4H-SiC, C–Sc complex (C_{i}–Sc_{Si}), 4H polytype, charge 0, spin 1/2, on the quasi-cubic site of Si, about Cs symmetry, nucleus: C with 1 C at 1.29 Å, 2 Si at 1.86 Å and 1 Sc at 2.34 Å, with the most spin by DD-PBE0 on HSE06 geometries => isotropic ¹³C hyperfine coupling constant 39.0 MHz, dipolar ¹³C hyperfine coupling constant T (A∥ = a_iso + 2T) 29.1 MHz, spin-up minus spin-down electron count in the atom's Voronoi cell 0.320 electrons